Ni3Cu (space group I4/mmm, tetragonal); GGA-PBE; ρ_0λ averaged over transport directions 7.929 10⁻¹⁶ Ω m²; (ρλ)_ab 7.498 10⁻¹⁶ Ω m²; ρλ product along [001] 8.961 10⁻¹⁶ Ω m²
PdFe2Co (space group P-6m2, hexagonal); GGA-PBE; ρ_0λ averaged over transport directions 7.590 10⁻¹⁶ Ω m²; (ρλ)_ab 6.176 10⁻¹⁶ Ω m²; ρλ product along [001] 14.00 10⁻¹⁶ Ω m²
Hf2CrN3 (space group P-3m1, trigonal); GGA-PBE (remark: not the ground state); ρ_0λ averaged over transport directions 11.39 10⁻¹⁶ Ω m²; (ρλ)_ab 10.37 10⁻¹⁶ Ω m²; ρλ product along [001] 14.18 10⁻¹⁶ Ω m²
NbCrN2 (space group P3m1, trigonal); GGA-PBE; ρ_0λ averaged over transport directions 12.53 10⁻¹⁶ Ω m²; (ρλ)_ab 13.57 10⁻¹⁶ Ω m²; ρλ product along [001] 10.86 10⁻¹⁶ Ω m²
NbNi3 (space group I4/mmm, tetragonal), keeping the VNi3 lattice; GGA-PBE; ρ_0λ averaged over transport directions 12.64 10⁻¹⁶ Ω m²; (ρλ)_ab 10.96 10⁻¹⁶ Ω m²; ρλ product along [001] 18.18 10⁻¹⁶ Ω m²
TaRuCoPt (space group P4mm, tetragonal); GGA-PBE; ρ_0λ averaged over transport directions 9.649 10⁻¹⁶ Ω m²; (ρλ)_ab 8.860 10⁻¹⁶ Ω m²
fct CoPt, ferromagnetically ordered; GGA-PBE; ρ_0λ averaged over transport directions 6.257 10⁻¹⁶ Ω m²; (ρλ)_ab 5.876 10⁻¹⁶ Ω m²; ρλ product along [001] 7.190 10⁻¹⁶ Ω m²
ZrVC2 (space group P4/mmm, tetragonal); GGA-PBEsol; ρ_0λ averaged over transport directions 10.47 10⁻¹⁶ Ω m²; (ρλ)_ab 12.56 10⁻¹⁶ Ω m²; ρλ product along [001] 7.861 10⁻¹⁶ Ω m²; Hill-averaged Poisson ratio 0.215; longitudinal sound velocity v_l (polycrystalline) 8.862 km s⁻¹; v_t (polycrystal) 5.337 km s⁻¹
RuCuTi2 (space group P4/mmm, tetragonal); GGA-PBEsol; ρ_0λ averaged over transport directions 8.761 10⁻¹⁶ Ω m²; (ρλ)_ab 9.292 10⁻¹⁶ Ω m²; ρλ product along [001] 7.863 10⁻¹⁶ Ω m²; Hill-averaged Poisson ratio 0.338; longitudinal sound velocity v_l (polycrystalline) 5.915 km s⁻¹; v_t (polycrystal) 2.928 km s⁻¹
TaMnMoP3 (space group R3, rhombohedral), keeping the TaWMoP3 lattice; GGA-PBE; ρ_0λ averaged over transport directions 18.04 10⁻¹⁶ Ω m²; (ρλ)_ab 19.91 10⁻¹⁶ Ω m²; ρλ product along [001] 15.18 10⁻¹⁶ Ω m²
TiTaW2 (space group P4/mmm, tetragonal); GGA-PBEsol; ρ_0λ averaged over transport directions 4.704 10⁻¹⁶ Ω m²; (ρλ)_ab 4.789 10⁻¹⁶ Ω m²; ρλ product along [001] 4.543 10⁻¹⁶ Ω m²; Hill-averaged Poisson ratio 0.369; longitudinal sound velocity v_l (polycrystalline) 4.587 km s⁻¹; v_t (polycrystal) 2.089 km s⁻¹
CoNiGe (space group P3m1, trigonal), keeping the PdNiGe lattice; GGA-PBE; ρ_0λ averaged over transport directions 11.21 10⁻¹⁶ Ω m²; (ρλ)_ab 9.996 10⁻¹⁶ Ω m²; ρλ product along [001] 14.82 10⁻¹⁶ Ω m²